DFT results

Cu3Sb (I4/mmm)
functional: r2SCAN+rVV10
volume: 14.3 Å³/atom